First-principles data

When Fr3YbF6 [R-3m] is calculated with r²SCAN shifted to the HSE06 gap, the n(0) is 1.42, the high-frequency dielectric constant is 2.01, the refractive index n (λ = 589 nm) is 1.42, the birefringence in the long-wavelength limit is 0.004, the birefringence (λ = 589 nm) is 0.004 and the Abbe's number is 140. We ran r²SCAN+rVV10 shifted to the HSE06 gap on monoclinic C11H9N3O2S [P21, monoclinic] and found that its n(0) is 1.97, its high-frequency dielectric constant is 3.87, its refractive index n (λ = 589 nm) is 1.87, its birefringence in the long-wavelength limit is 0.623, its birefringence (λ = 589 nm) is 1.020 and its E_onset (direct absorption, α = 1/μm) is 1.89 eV. We ran r²SCAN shifted to the HSE06 gap on BaLa2(Te3O8)(TeO3)2 [C2/c] and found that its n(0) is 2.01, its high-frequency dielectric constant is 4.03, its refractive index n (λ = 589 nm) is 2.06, its birefringence in the long-wavelength limit is 0.083, its birefringence (λ = 589 nm) is 0.091 and its Abbe's number is 28. We ran r²SCAN shifted to the HSE06 gap + spin-orbit coupling on γ-CsPbI3 [Pnma] and found that its n(0) is 2.38, its high-frequency dielectric constant is 5.65, its refractive index n (λ = 589 nm) is 2.91, its birefringence in the long-wavelength limit is 0.093, its birefringence (λ = 589 nm) is 0.159 and its E_onset (direct absorption, α = 1/μm) is 1.43 eV. Measurements on CsPbI3 (phase not stated) find a refractive index of 2.46 (at 435 nm). When cubic K2PrZr(PO4)3 [P213, cubic] is calculated with r²SCAN shifted to the HSE06 gap (remark: 4f levels left out), the n(0) is 1.63, the high-frequency dielectric constant is 2.66, the refractive index n (λ = 589 nm) is 1.65, the Abbe's number is 55, the E_onset (direct absorption, α = 1/μm) is 6.47 eV and the calculated E_onset − Eg is 0.03 eV. When orthorhombic CeRuS3 [Pnma, orthorhombic] is calculated with r²SCAN shifted to the HSE06 gap, the n(0) is 4.31, the high-frequency dielectric constant is 18.6, the refractive index n (λ = 589 nm) is 3.08, the birefringence in the long-wavelength limit is 0.317, the birefringence (λ = 589 nm) is 0.514 and the E_onset (direct absorption, α = 1/μm) is 1.15 eV. When orthorhombic Mg2PdO4 [Imma, orthorhombic] is calculated with r²SCAN shifted to the HSE06 gap, the n(0) is 2.21, the high-frequency dielectric constant is 4.90, the refractive index n (λ = 589 nm) is 2.33, the birefringence in the long-wavelength limit is 0.167, the birefringence (λ = 589 nm) is 0.181 and the E_onset (direct absorption, α = 1/μm) is 3.16 eV. When Li3PaSn2S6 [C2/m] is calculated with r²SCAN shifted to the HSE06 gap, the n(0) is 2.70, the high-frequency dielectric constant is 7.28, the refractive index n (λ = 589 nm) is 2.99, the birefringence in the long-wavelength limit is 0.288, the birefringence (λ = 589 nm) is 0.402 and the E_onset (direct absorption, α = 1/μm) is 2.33 eV. When monoclinic K3Pa2NpN6 [C2/m, monoclinic] is calculated with r²SCAN shifted to the HSE06 gap, the n(0) is 2.31, the high-frequency dielectric constant is 5.34, the refractive index n (λ = 589 nm) is 2.41, the birefringence in the long-wavelength limit is 0.429, the birefringence (λ = 589 nm) is 0.496 and the Abbe's number is 17. When triclinic RbBrCl3 [P1, triclinic] is calculated with r²SCAN+rVV10 shifted to the HSE06 gap, the n(0) is 1.94, the high-frequency dielectric constant is 3.77, the refractive index n (λ = 589 nm) is 2.05, the birefringence in the long-wavelength limit is 0.703, the birefringence (λ = 589 nm) is 0.853 and the Abbe's number is 11. When tetragonal CeOS [P4/nmm, tetragonal] is calculated with r²SCAN shifted to the HSE06 gap, the n(0) is 3.70, the high-frequency dielectric constant is 13.7, the refractive index n (λ = 589 nm) is 3.70, the birefringence in the long-wavelength limit is 0.311, the birefringence (λ = 589 nm) is 0.065 and the E_onset (direct absorption, α = 1/μm) is 1.05 eV. We ran r²SCAN+rVV10 shifted to the HSE06 gap on Tl3Pr2TmTe6 [C2/m] and found that its n(0) is 3.02, its high-frequency dielectric constant is 9.10, its refractive index n (λ = 589 nm) is 3.60, its birefringence in the long-wavelength limit is 0.024, its birefringence (λ = 589 nm) is 0.023 and its E_onset (direct absorption, α = 1/μm) is 2.16 eV. We ran r²SCAN+rVV10 shifted to the HSE06 gap on monoclinic K3LaBi2S6 [C2/m, monoclinic] and found that its n(0) is 2.52, its high-frequency dielectric constant is 6.34, its refractive index n (λ = 589 nm) is 2.73, its birefringence in the long-wavelength limit is 0.202, its birefringence (λ = 589 nm) is 0.273 and its Abbe's number is 9.4. We ran r²SCAN shifted to the HSE06 gap on orthorhombic TaVO5 [Pnma, orthorhombic] and found that its n(0) is 2.04, its high-frequency dielectric constant is 4.15, its refractive index n (λ = 589 nm) is 2.12, its birefringence in the long-wavelength limit is 0.019, its birefringence (λ = 589 nm) is 0.018 and its Abbe's number is 17. When triclinic CsAlAs2O7 [P-1, triclinic] is calculated with r²SCAN shifted to the HSE06 gap, the n(0) is 1.69, the high-frequency dielectric constant is 2.86, the refractive index n (λ = 589 nm) is 1.71, the birefringence in the long-wavelength limit is 0.030, the birefringence (λ = 589 nm) is 0.031 and the Abbe's number is 56. When Pb2As2O5 [P21/c] is calculated with r²SCAN shifted to the HSE06 gap, the n(0) is 2.12, the high-frequency dielectric constant is 4.47, the refractive index n (λ = 589 nm) is 2.19, the birefringence in the long-wavelength limit is 0.056, the birefringence (λ = 589 nm) is 0.065 and the Abbe's number is 20. In the lab, it shows a size of the birefringence of 0.11 (paulmooreite, single crystal, at 589 nm). When Sr2InSbO6 [Fm-3m] is calculated with r²SCAN shifted to the HSE06 gap, the n(0) is 1.89, the high-frequency dielectric constant is 3.57, the refractive index n (λ = 589 nm) is 1.92, the Abbe's number is 37, the E_onset (direct absorption, α = 1/μm) is 4.09 eV and the calculated E_onset − Eg is 0.89 eV. We ran r²SCAN shifted to the HSE06 gap on PmTiSbO6 [P-31c] and found that its n(0) is 1.99, its high-frequency dielectric constant is 3.97, its refractive index n (λ = 589 nm) is 2.04, its birefringence in the long-wavelength limit is 0.078, its birefringence (λ = 589 nm) is 0.085 and its Abbe's number is 31. When orthorhombic Cs4Zn2PbGe [Amm2, orthorhombic] is calculated with r²SCAN shifted to the HSE06 gap, the n(0) is 3.13, the high-frequency dielectric constant is 9.78, the refractive index n (λ = 589 nm) is 3.22, the birefringence in the long-wavelength limit is 0.696, the birefringence (λ = 589 nm) is 0.704 and the E_onset (direct absorption, α = 1/μm) is 1.12 eV. When monoclinic KVBr2F4 [C2/m, monoclinic] is calculated with r²SCAN+rVV10 shifted to the HSE06 gap, the n(0) is 2.24, the high-frequency dielectric constant is 5.01, the refractive index n (λ = 589 nm) is 1.81, the birefringence in the long-wavelength limit is 0.816, the birefringence (λ = 589 nm) is 0.349 and the E_onset (direct absorption, α = 1/μm) is 1.72 eV. When rocksalt-derived Mg2NbN3 [C2/m, monoclinic] is calculated with r²SCAN shifted to the HSE06 gap, the n(0) is 2.83, the high-frequency dielectric constant is 7.99, the refractive index n (λ = 589 nm) is 3.11, the birefringence in the long-wavelength limit is 0.224, the birefringence (λ = 589 nm) is 0.281 and the E_onset (direct absorption, α = 1/μm) is 2.78 eV. When monoclinic RaLaF5 [C2/c, monoclinic] is calculated with r²SCAN shifted to the HSE06 gap, the n(0) is 1.56, the high-frequency dielectric constant is 2.44, the refractive index n (λ = 589 nm) is 1.57, the birefringence in the long-wavelength limit is 0.016, the birefringence (λ = 589 nm) is 0.017 and the Abbe's number is 91. When monoclinic Ag2CO3 [C2/c, monoclinic] is calculated with r²SCAN shifted to the HSE06 gap, the n(0) is 1.93, the high-frequency dielectric constant is 3.73, the refractive index n (λ = 589 nm) is 1.99, the birefringence in the long-wavelength limit is 0.166, the birefringence (λ = 589 nm) is 0.185 and the E_onset (direct absorption, α = 1/μm) is 2.91 eV. When monoclinic Na2PrErTe4 [P2/m, monoclinic] is calculated with r²SCAN+rVV10 shifted to the HSE06 gap, the n(0) is 2.64, the high-frequency dielectric constant is 6.98, the refractive index n (λ = 589 nm) is 3.02, the birefringence in the long-wavelength limit is 0.184, the birefringence (λ = 589 nm) is 0.346 and the E_onset (direct absorption, α = 1/μm) is 2.55 eV. We ran r²SCAN+U shifted to the HSE06 gap on monoclinic Ni(SeO3)2 [P21/c, monoclinic] and found that its n(0) is 2.40, its high-frequency dielectric constant is 5.77, its refractive index n (λ = 589 nm) is 2.70, its birefringence in the long-wavelength limit is 0.179, its birefringence (λ = 589 nm) is 0.266 and its E_onset (direct absorption, α = 1/μm) is 2.58 eV. We ran r²SCAN+U+rVV10 shifted to the HSE06 gap on orthorhombic NaMnBr2Cl [Cmcm, orthorhombic] and found that its n(0) is 1.87, its high-frequency dielectric constant is 3.48, its refractive index n (λ = 589 nm) is 1.91, its birefringence in the long-wavelength limit is 0.045, its birefringence (λ = 589 nm) is 0.050 and its Abbe's number is 31. We ran r²SCAN+U+rVV10 shifted to the HSE06 gap on PbInCrCl6 [P312] and found that its n(0) is 2.06, its high-frequency dielectric constant is 4.25, its refractive index n (λ = 589 nm) is 2.27, its birefringence in the long-wavelength limit is 0.036, its birefringence (λ = 589 nm) is 0.009 and its E_onset (direct absorption, α = 1/μm) is 2.46 eV. We ran r²SCAN shifted to the HSE06 gap on triclinic BiMnIn2S6 [P-1, triclinic] and found that its n(0) is 3.06, its high-frequency dielectric constant is 9.39, its refractive index n (λ = 589 nm) is 3.11, its birefringence in the long-wavelength limit is 0.286, its birefringence (λ = 589 nm) is 0.502 and its E_onset (direct absorption, α = 1/μm) is 1.01 eV. We ran r²SCAN shifted to the HSE06 gap on monoclinic CaTa2O(P4O13)(P2O7) [C2/m, monoclinic] and found that its n(0) is 1.64, its high-frequency dielectric constant is 2.68, its refractive index n (λ = 589 nm) is 1.66, its birefringence in the long-wavelength limit is 0.053, its birefringence (λ = 589 nm) is 0.058 and its Abbe's number is 43. We ran r²SCAN+U shifted to the HSE06 gap on monoclinic ZnGa2VO6 [C2/c, monoclinic] and found that its n(0) is 1.96, its high-frequency dielectric constant is 3.84, its refractive index n (λ = 589 nm) is 2.01, its birefringence in the long-wavelength limit is 0.189, its birefringence (λ = 589 nm) is 0.221 and its Abbe's number is 23. We ran r²SCAN+rVV10 shifted to the HSE06 gap on CsKUS3 [C2/c] and found that its n(0) is 1.96, its high-frequency dielectric constant is 3.84, its refractive index n (λ = 589 nm) is 2.05, its birefringence in the long-wavelength limit is 0.155, its birefringence (λ = 589 nm) is 0.222 and its E_onset (direct absorption, α = 1/μm) is 2.56 eV. When orthorhombic Cu2CdO3 [Pmmn, orthorhombic] is calculated with r²SCAN shifted to the HSE06 gap, the n(0) is 2.50, the high-frequency dielectric constant is 6.26, the refractive index n (λ = 589 nm) is 2.80, the birefringence in the long-wavelength limit is 1.004, the birefringence (λ = 589 nm) is 1.512 and the E_onset (direct absorption, α = 1/μm) is 2.98 eV.